{"compound": "fluorinated bixbyite In2O3(111), with 3.4 bridging F per nm²", "system": "surface In atom (bonded to 4 O, and to 2 F of the adsorbate; 1.1 Å below the adsorbate-free surface's top heavy atom; one of 2 alike) beside reacted MoF6 (split into F5MoO (with O from the slab, on In) and F (on In)), coverage 0.56 per nm²", "method": "HSE06 ΔSCF on r²SCAN+rVV10 geometries", "remark": "its lab check passed, but had no case like this; other products may be lower", "core-level In 3d5/2 binding-energy shift (relative to the substrate's own line) [eV]": 0.44}
{"compound": "monoclinic zirconia", "system": "complex of a substitutional carbon impurity at the oxygen site and a substitutional lanthanum impurity at the zirconium site, in its lowest form at each charge", "method": "HSE06", "remark": "the supercell may bias an open shell's anisotropy; not checked against measurements", "change in formation energy at a hydrostatic volume change of -1.5% (charge 0) [meV]": 340, "change in formation energy at a hydrostatic volume change of +1.5% (charge 0) [meV]": -372, "change in formation energy at +2% biaxial strain in the (001) plane (charge 0) [meV]": -492, "change in formation energy at -1% strain under uniaxial stress along [100] (charge 0) [meV]": 64, "change in formation energy at +1% strain under uniaxial stress along [100] (charge 0) [meV]": -78}